Calculated properties

PdNi3Si4 (Pm), +1.5% biaxial strain in the (001) plane
functional: PBEsol
a-axis length: 5.327 Å
b: 3.401 Å
unit-cell edge length c: 5.617 Å
crystallographic density Dx: 6.444 g cm⁻³
mean NN distance: 2.306 Å
shortest bond length from Ni to its first coordination sphere: 2.247 Å